First-principles data

r2SCAN run on MnP-type PdSi (Pnma), (010) surface, 8.6 Å film finished: DOS within ~0.2 eV of E_F = 0.391 states/eV per atom
PBEsol run on monoclinic MnCoGe2 (#12), (100) slab, 5.5 Å thick film finished: net magnetic moment μ = 0.88 μB per atom
r2SCAN run on orthorhombic HfTa2NbO8 (#44), (010) slab, 3.5 Å thick film (remark: doubtful: it includes the strain energy of another functional's geometry) finished: E_surf = 1.26 J/m^2
LDA run on MgCdZnS3 (C2221) finished: computed band gap E_g = 1.98 eV
HSE06 run on beta-quartz beryllium fluoride, (10-11) slab, 13.3 Å thick film finished: ionization energy = 10.56 eV
PBE run on cubic KNaGeF6 (#216), O replacing F, 4.17% O doping finished: net μ_spin per cell = 1.001 Bohr magnetons, largest local magnetic moment (spin contribution) = 0.729 Bohr magnetons
r2SCAN run on tetragonal TiNiSi4 (#123), (101) slab, 9.5 Å thick film finished: E_surf = 1.47 J/m^2
PBE+D3(BJ) run on trigonal ordered NbS1.5Te0.5 (#156) finished: a = 3.377 Å, cell length c = 12.25 Å